Simulation summary

At the SCAN+rVV10 level, In3SbTe2 (space group Immm) shows an average DOS within approximately ±0.2 eV of the Fermi level of 0.287 states/eV per atom. According to PBEsol, the Sn$_2$Nb(101) surface (space group I4/mcm, No. 140) (slab thickness = 6.5 Å) (remark: doubtful: the cells may differ in a second way, such as a distortion that only some of them made, so their differences needn't come from the stated change) has an average DOS within approximately ±0.2 eV of the Fermi level of 0.772 states/eV per atom. According to r2SCAN, the Zn$_2$NiCo(110) surface (space group Fm-3m, No. 225) (slab thickness = 4.0 Å) has an average DOS within approximately ±0.2 eV of the Fermi level of 0.621 states/eV per atom, a DOS spin polarization near E$_F$ of -14.68 % and a highest spin magnetic moment among all atomic sites of 1.682 μ_B. At the PBEsol level, the (11-20) surface of PtNi2Si4 (space group R-3m) (5.5 Å film) (remark: doubtful) shows an average DOS within approximately ±0.2 eV of the Fermi level of 0.312 states/eV per atom. At the vdW-DF3-opt2 level, a (100) film of ScAu8Ag2 (about 14 Å thick (on the ordered crystal's own axes), with Zn for the outermost Ag) shows an average DOS within approximately ±0.2 eV of the Fermi level of 0.301 states/eV per atom. At the rev-vdW-DF2 level, Bi2Te3-type In2Te3 (space group R-3m) shows an average DOS within approximately ±0.2 eV of the Fermi level of 0.303 states/eV per atom. At the OFR2 level, the ZnNiCoTi(110) surface (space group F-43m, No. 216) (slab thickness = 10.2 Å) shows an average DOS within approximately ±0.2 eV of the Fermi level of 0.695 states/eV per atom. According to PBEsol, the Ni$_3$Pd$_2$Co$_3$(11-20) surface (space group R3m, No. 160) (slab thickness = 6.4 Å) has an average DOS within approximately ±0.2 eV of the Fermi level of 1.322 states/eV per atom, a DOS spin polarization near E$_F$ of -68.59 % and a highest spin magnetic moment among all atomic sites of 1.964 μ_B. According to LDA, the (100) surface of Ga2Sn2Bi (space group P4/mbm) (8.6 Å film) has an average DOS within approximately ±0.2 eV of the Fermi level of 0.462 states/eV per atom. According to HSE06, the BiIn$_5$Mg$_2$(100) surface (space group Pbam, No. 55) (slab thickness = 6.8 Å) has an average DOS within approximately ±0.2 eV of the Fermi level of 0.344 states/eV per atom. At the HSE06 level, the (101) surface of Nb5W4Mo (space group P4/mmm) (9.4 Å film) shows an average DOS within approximately ±0.2 eV of the Fermi level of 0.672 states/eV per atom. According to PBEsol, the (010) surface of Ba3Ag4Sn2 (space group C2/m) (9.6 Å film) has an average DOS within approximately ±0.2 eV of the Fermi level of 0.729 states/eV per atom. According to r2SCAN+rVV10, the (100) surface of CaPdMnGe2 (space group I-4m2) (4.1 Å film) has an average DOS within approximately ±0.2 eV of the Fermi level of 0.482 states/eV per atom and a highest spin magnetic moment among all atomic sites of 4.210 μ_B. At the HSE06 level, Cu$_6$Ag (space group R-3, No. 148) shows an average DOS within approximately ±0.2 eV of the Fermi level of 0.235 states/eV per atom. At the LDA level, the (110) surface of Ni3AgAl4 (space group P4/mmm) (6.1 Å film) (remark: doubtful) shows an average DOS within approximately ±0.2 eV of the Fermi level of 0.438 states/eV per atom. According to r2SCAN, the NiMnSrGe$_2$(100) surface (space group I-4m2, No. 119) (slab thickness = 4.1 Å) has an average DOS within approximately ±0.2 eV of the Fermi level of 0.509 states/eV per atom, a DOS spin polarization near E$_F$ of -12.87 % and a highest spin magnetic moment among all atomic sites of 4.055 μ_B. At the HSEsol level, Zr$_4$Mg$_3$ (space group I4/mmm, No. 139) shows an average DOS within approximately ±0.2 eV of the Fermi level of 0.514 states/eV per atom. According to PBEsol, the (100) surface of Au2Cu2SnBi (space group I4mm) (4.2 Å film) (remark: doubtful) has an average DOS within approximately ±0.2 eV of the Fermi level of 0.384 states/eV per atom. According to HSE06, the Al$_4$Ni$_3$Ru(110) surface (space group P4/mmm, No. 123) (slab thickness = 10.4 Å) has an average DOS within approximately ±0.2 eV of the Fermi level of 0.256 states/eV per atom. According to HSE06, Hf$_2$S (space group P-3m1, No. 164) has an average DOS within approximately ±0.2 eV of the Fermi level of 0.206 states/eV per atom and an average electron speed at the Fermi level of 6.594 10⁵ m/s. According to N12, the Al$_4$RhLa$_2$Ge$_2$(100) surface (space group I4/mmm, No. 139) (slab thickness = 6.4 Å) has an average DOS within approximately ±0.2 eV of the Fermi level of 0.582 states/eV per atom. According to TM, LaO (space group I-43m, No. 217) has an average DOS within approximately ±0.2 eV of the Fermi level of 0.722 states/eV per atom. According to r2SCAN, Sn$_2$Cu$_2$Pd (space group P-6m2, No. 187) has an average DOS within approximately ±0.2 eV of the Fermi level of 0.262 states/eV per atom. According to PBEsol, a (100) slab of Fe$_2$O$_3$ (film thickness ~10 Å) has an average DOS within approximately ±0.2 eV of the Fermi level of 0.673 states/eV per atom, a DOS spin polarization near E$_F$ of -87.62 % and a highest spin magnetic moment among all atomic sites of 2.369 μ_B.